Computed values

r2SCAN+rVV10 predicts that Ca3BiTe in Cmce has a bismuth electric field gradient (Vzz) of 16.5 ×10²¹ V/m², an EFG asymmetry parameter η at the Bi site of 0.37, a magnitude of the Bi quadrupole coupling constant of 168 MHz, a highest NQR transition frequency for Bi of 27.7 MHz, a tellurium electric field gradient (Vzz) of 8.77 ×10²¹ V/m² and an EFG asymmetry parameter η at the Te site of 0.05.